- Sr10V6O25 (space group P-6), element: O: r2SCAN meta-GGA average O 1s screening shift 1.52 eV
- monoclinic Cu2 Li1 O4 Ta1 (space group C2/c, no. 15), element: O: r2SCAN meta-GGA average O 1s screening shift 1.35 eV